{"compound": "tetragonal ordered NaTa0.5Nb0.5O3", "space_group": "P4/mmm", "method": "PW91", "remark": "doubtful", "electron band mass [m₀]": 0.42}
{"compound": "monoclinic CsRbGeBr3I3", "space_group": "C2", "system": "on the lattice of CsRbSnBr3I3", "method": "rSCAN", "electron band mass [m₀]": 0.42}
{"compound": "tetragonal KLiSnN2", "space_group": "P-4m2", "method": "PBE", "electron band mass [m₀]": 0.20}
{"compound": "orthorhombic KScTi2O6", "space_group": "Amm2", "system": "on the lattice of KScZr2O6", "method": "PBE+U", "remark": "doubtful", "electron band mass [m₀]": 4.21}
{"compound": "rhombohedral ordered OsGe0.25Si0.75", "space_group": "R3", "system": "-3% biaxial strain in the (11-20) plane", "method": "PBE", "remark": "doubtful: the gap is so narrow that the bands may be inverted", "electron band mass [m₀]": 0.78}
{"compound": "orthorhombic ordered Sc0.8In0.2N", "space_group": "Immm", "method": "r2SCAN+rVV10", "electron band mass [m₀]": 0.33}
{"compound": "monoclinic CaHfTa2O8", "space_group": "P2", "method": "PBEsol", "remark": "doubtful", "electron band mass [m₀]": 2.13}
{"compound": "cubic ordered Mg0.5Zn0.5Ga2O4", "space_group": "F-43m", "method": "PBEsol", "electron band mass [m₀]": 0.26}
{"compound": "rhombohedral ScIn2GaO6", "space_group": "R3", "method": "AM05", "electron band mass [m₀]": 0.27}
{"compound": "Hf2TiS6", "space_group": "C2/m", "system": "+2% biaxial strain in the (001) plane, other dimensions held", "method": "r2SCAN+D3(BJ)", "remark": "doubtful", "electron band mass [m₀]": 0.94}
{"compound": "rhombohedral CaInAlO4", "space_group": "R3m", "method": "PBEsol", "electron band mass [m₀]": 0.32}
{"compound": "CdPbO2", "system": "2D slab, -1% biaxial strain in its plane", "method": "PBE+D3", "electron band mass [m₀]": 0.80}
{"compound": "InAl2BN4", "space_group": "Cm", "method": "r2SCAN+rVV10", "electron band mass [m₀]": 0.33}
{"compound": "Sc4In2GaAlN8", "space_group": "Cm", "system": "+4.5% uniaxial strain along [010]", "method": "LDA", "electron band mass [m₀]": 0.43}
{"compound": "sarcopside-type Ni3P2O8", "space_group": "P21/c", "system": "+3% uniaxial strain along [010], other dimensions held", "method": "PBEsol", "remark": "doubtful", "electron band mass [m₀]": 3.45}
{"compound": "rhombohedral Lu3AsSe3", "space_group": "R3m", "method": "revPBE", "electron band mass [m₀]": 0.54}